Computed values

Compound	Case	Functional	Remark	Result
gas-phase EI fragmentation pathway SiF3Cl + e⁻ → SiF3 + Cl⁺ + 2e⁻	-	PBE0-D3(BJ)//ωB97X-D3(BJ)	not checked against measurements	thermodynamic threshold (T = 0 K) 17.88 eV
tetragonal (P42/nmc) HfO2 co-doped with 6.25 at.% La and 3.12 at.% Mo (cation basis)	stress-free, one quasi-random Hf29La2MoO64 cell	HSE06 on r2SCAN+rVV10 geometries	not checked against measurements; the tetragonal cell is distorted, and is tetragonal only on average	top of the occupied states relative to that of the polar Pca2_1 phase, anion-aligned 0.00 eV; E_CBM − E_CBM(polar Pca21 phase), aligned at the anions 0.29 eV
rutile GeO2	hydrogen interstitial (H_i), with the pure elements as reservoirs	rev-vdW-DF2 with HSE06 band edges	not checked against measurements	midgap formation energy -0.34 eV; stable charge state q at midgap EF 1 e
N vacancy near the interface of Si3N4 deposited on the polar faces of GaN	5.5 Å into the amorphous Si3N4 from interface 1, the Ga face, (0001), of GaN against Si3N4, at a site bonded to 3 Si	HSE06	one site in one model	total spin magnetization in charge state +1 0.00 Bohr magnetons; shortest Si···Si separation across the vacancy, charge state +1 2.48 Å
polar orthorhombic ZrO2	rhodium substitutional on zirconium (Rh_Zr)	DD-RSH-CAM	-	nearest-neighbour Rh–O distance, charge state -3 1.99 Å; Rh off-site displacement, q = -3 0.98 Å
the aqueous conversion of [In(OH)4(H2O)]⁻ (trigonal bipyramidal, singlet) to [In(OH)4]⁻ (tetrahedral, singlet)	balanced by liquid water	ωB97M-V/SMD//B3LYP-D4 with 12 explicit outer waters and a learned potential's vibrations	not checked against measurements; unsure by about 10 kJ/mol	standard Gibbs free energy change at 25 °C 9.0 kJ/mol
gaseous Sn(OMe)	name: methoxotin	CCSD(T)//ωB97X-D3(BJ)	not checked against measurements	vertical IP 6.72 eV; adiabatic ionization energy 6.42 eV; EA (vertical) 0.81 eV; adiabatic electron affinity (AEA) 0.96 eV; anion vertical electron detachment energy (VEDE) 1.04 eV
amorphous oxide with a metal composition of In:Ga:Zn = 10:1:1	In atom (bonded to 5 O at 2.08 to 2.27 Å), defect-free, quenched sample 2	r2SCAN with semicore states	such values missed their lab check, which had only other elements; a learned potential made the glass	QCC C_Q for In-115 122 MHz